DFT results

When CaY2As2 in P4/mbm is calculated with WC (remark: doubtful: it includes the strain energy of another functional's geometry), the ΔH_f is -1.2 eV/atom.
We ran r²SCAN+D3(BJ) on a neutral copper-site vacancy (VCu) (9-fold site) in monoclinic Cu2HfSe3 in P2_1/m, #11 (supercell size: 24 atoms) and found that its average outward breathing displacement of the defect's nearest neighbours is -0.042 Å and its max. displacement of host atoms is 0.141 Å.